DFT results

r²SCAN gives monoclinic CsVP$_2$S$_7$ in C2 a Cs RMS displacement per axis at 0 K of 0.058 Å, a V RMS displacement per axis at 0 K of 0.050 Å, a P RMS displacement per axis at 0 K of 0.051 Å and a S RMS displacement per axis at 0 K of 0.060 Å.